First-principles data

1. BaB2S3O13 (space group Pnma): hybrid DFT (HSE06) computed least direct gap 8.55 eV, computed band gap with spin-orbit coupling 8.48 eV
2. NbTeS4 (space group P-1): hybrid DFT (HSE06) computed least direct gap 1.18 eV, computed band gap with spin-orbit coupling 1.06 eV, computed least direct gap with spin-orbit coupling 1.21 eV
3. CaV4O10 (space group Pmm2): r2SCAN+U computed least direct gap 0.36 eV
4. MgCoF5 (space group C2/c): r2SCAN+U computed least direct gap 2.55 eV
5. (C10H10N2)(C4O4) (space group P-1): r2SCAN+rVV10 computed least direct gap 2.13 eV
6. BaSrCl4 (space group R-3m): r2SCAN+rVV10 computed least direct gap 5.83 eV
7. Sr3V2H2O5 (space group Immm): hybrid DFT (HSE06) computed least direct gap 2.73 eV
8. CaSnB2S6 (space group R-3): hybrid DFT (HSE06) computed least direct gap 2.09 eV, computed band gap with spin-orbit coupling 1.84 eV, computed least direct gap with spin-orbit coupling 2.08 eV